Calculated properties

bixbyite indium oxide, Ru substituting for In (Ru_In), charge +1, spin 1, on the In site with 6 O at a mean 2.18 Å, about Ci symmetry, nucleus: In with 6 O at 2.13 to 2.25 Å, 3.35 Å from the atom with the most spin, mean of 2 alike | HSE06 (remark: the isotropic part lacks core polarization) | A(¹¹⁵In) principal value (smallest in magnitude): -3.64 MHz | intermediate-magnitude principal value of the ¹¹⁵In hyperfine tensor: -5.08 MHz | A(¹¹⁵In) principal value (largest in magnitude): -5.38 MHz